{"compound": "AlAs2In", "space_group": "F-43m", "method": "HSE06@PBE", "computed band gap [eV]": 1.36}